First-principles data

- CoAsP [P21/c, no. 14]: HSE06 D_calc 6.638 g/cm³, avg. NN distance rNN 2.230 Å, cell parameter a 5.680 Å, b 5.658 Å, lattice constant c 5.700 Å, conventional unit-cell parameter β 115.8 °
- MnUBa2S4O2 [I4/mmm, no. 139]: PBEsol D_calc 5.687 g/cm³, avg. NN distance rNN 2.419 Å, cell parameter a 7.172 Å, lattice constant c 8.264 Å, average distance between O and its 2 nearest neighbours 2.066 Å, average distance between S and its 2 nearest neighbours 2.536 Å
- Fe-Pd-Pt compound Fe4Pd2Pt3 [Fmm2, no. 42]: r2SCAN D_calc 13.39 g/cm³
- Al7P4SbAs2 [P1, no. 1]: r2SCAN D_calc 3.115 g/cm³, avg. NN distance rNN 2.402 Å, cell parameter a 6.888 Å, b 6.888 Å, lattice constant c 6.892 Å, average distance between Sb and its 4 nearest neighbours 2.618 Å
- Ta-Ti-Nb-Zn compound TaTiNb2Zn12 [I4/mmm, no. 139]: r2SCAN D_calc 8.441 g/cm³, avg. NN distance rNN 2.745 Å, cell parameter a 5.508 Å, lattice constant c 15.55 Å, average distance between Ta and its 12 nearest neighbours 2.749 Å, average distance between Ti and its 12 nearest neighbours 2.748 Å
- ordered In0.5Ga0.5Se [P4/mmm, no. 123]: r2SCAN D_calc 6.179 g/cm³, avg. NN distance rNN 2.839 Å, average distance between In and its 6 nearest neighbours 2.844 Å, average distance between Ga and its 6 nearest neighbours 2.844 Å
- ordered Zr0.25Ti1.75O [P3m1, no. 156]: r2SCAN D_calc 5.351 g/cm³, avg. NN distance rNN 2.150 Å, cell parameter a 5.999 Å, lattice constant c 4.881 Å, average distance between Ti and its 3 nearest neighbours 2.159 Å, average distance between Zr and its 3 nearest neighbours 2.247 Å
- Al4Au2PtPdCa2 [Amm2, no. 38]: PBEsol D_calc 7.612 g/cm³, avg. NN distance rNN 2.643 Å, cell parameter a 5.818 Å, b 5.826 Å, lattice constant c 11.37 Å, average distance between Pt and its 5 nearest neighbours 2.528 Å
- SrZnO2 [Cmcm]: HSE06 D_calc 5.548 g/cm³, avg. NN distance rNN 2.122 Å, cell parameter a 3.342 Å, b 11.39 Å, lattice constant c 5.816 Å, average distance between Sr and its 6 nearest neighbours 2.588 Å
- NiPdF10 [P-1]: rev-vdW-DF2 D_calc 4.032 g/cm³, avg. NN distance rNN 1.836 Å, cell parameter a 4.871 Å, b 5.022 Å, lattice constant c 7.060 Å, average distance between Pd and its 6 nearest neighbours 1.897 Å
- CdZn3Si4As8 [C2, no. 5]: HSE06 D_calc 4.772 g/cm³, avg. NN distance rNN 2.394 Å, cell parameter a 8.051 Å, b 10.95 Å, lattice constant c 8.054 Å, conventional unit-cell parameter β 90.02 °
- La-Ni-Pd-Au compound La2Ni3Pd2Au2 [Fmm2, no. 42]: r2SCAN D_calc 11.07 g/cm³, avg. NN distance rNN 2.711 Å, cell parameter a 5.221 Å, b 13.40 Å, lattice constant c 9.094 Å, average distance between Pd and its 11 nearest neighbours 2.920 Å
- potassium copper antimonide K2CuSb [Cmcm, no. 63]: HSE06 D_calc 3.312 g/cm³, avg. NN distance rNN 3.040 Å, cell parameter a 10.57 Å, b 7.997 Å, lattice constant c 6.250 Å, average distance between Cu and its 2 nearest neighbours 2.520 Å
- cesium rubidium silver phosphide CsRbAgP [Ama2, no. 40]: HSE06 D_calc 4.375 g/cm³, avg. NN distance rNN 3.027 Å, cell parameter a 6.327 Å, b 8.014 Å, lattice constant c 10.70 Å, average distance between Ag and its 2 nearest neighbours 2.454 Å
- barium strontium zirconium oxide Ba5SrZrO8 [Immm, no. 71]: r2SCAN D_calc 5.422 g/cm³, avg. NN distance rNN 2.420 Å, cell parameter a 7.467 Å, b 7.647 Å, lattice constant c 10.66 Å, average distance between Sr and its 6 nearest neighbours 2.642 Å
- Bi3SrBa3LiO12 [R-3m, no. 166]: HSE06 D_calc 7.313 g/cm³, avg. NN distance rNN 2.239 Å, cell parameter a 11.91 Å, lattice constant c 7.346 Å, average distance between Ba and its 12 nearest neighbours 2.995 Å, average distance between Sr and its 12 nearest neighbours 2.961 Å
- Sr6SiGeO2 [Pmn21, no. 31]: r2SCAN D_calc 4.231 g/cm³, avg. NN distance rNN 2.690 Å, cell parameter a 10.12 Å, b 7.159 Å, lattice constant c 7.136 Å, average distance between Si and its 8 nearest neighbours 3.378 Å
- Sc4Sb3AsO12 [R3m, no. 160]: HSE06 D_calc 4.567 g/cm³, avg. NN distance rNN 1.960 Å, cell parameter a 11.64 Å, lattice constant c 7.550 Å, average distance between As and its 3 nearest neighbours 1.802 Å, average distance between Sb and its 3 nearest neighbours 1.994 Å
- ordered PbSi0.5Ge3.5 [Imm2, no. 44]: r2SCAN D_calc 6.136 g/cm³, avg. NN distance rNN 2.489 Å, cell parameter a 4.150 Å, b 20.99 Å, lattice constant c 5.909 Å, average distance between Si and its 4 nearest neighbours 2.447 Å
- tantalum oxide Ta2O3 [R-3, no. 148]: HSE06 D_calc 10.03 g/cm³, avg. NN distance rNN 2.020 Å, cell parameter a 8.048 Å, lattice constant c 14.52 Å, average distance between Ta and its 5 nearest neighbours 2.118 Å
- ordered Mg0.5Cd0.5Zr3 [Cmmm, no. 65]: r2SCAN D_calc 6.362 g/cm³, avg. NN distance rNN 3.112 Å, cell parameter a 6.243 Å, b 9.172 Å, lattice constant c 6.237 Å, average distance between Mg and its 12 nearest neighbours 3.163 Å
- lutetium indium oxide Lu6In2O [Fm-3m, no. 225]: r2SCAN D_calc 10.32 g/cm³, avg. NN distance rNN 2.565 Å, cell parameter a 9.411 Å, mean Lu NN distance 2.348 Å
- strontium zirconium nitride SrZrN2 [Imma, no. 74]: r2SCAN D_calc 5.883 g/cm³, avg. NN distance rNN 2.349 Å, cell parameter a 6.821 Å, b 9.768 Å, lattice constant c 7.011 Å, average distance between Sr and its 6 nearest neighbours 2.537 Å
- β-Sn3N4: HSE06 D_calc 5.920 g/cm³, avg. NN distance rNN 2.024 Å, cell parameter a 8.829 Å, lattice constant c 3.425 Å, average distance between Sn and its 4 nearest neighbours 2.032 Å [observed: Sn3N4 (γ, spinel, Fd-3m): density 7.42 g/cm³]